1. Mn3ReO6 [P2_1/c], (010) facet, film thickness 5.2 Å: HSE06 (remark: not the ground state; doubtful: the result may have an error that comes from the set-up or the analysis) largest atomic spin magnetic moment 4.180 μB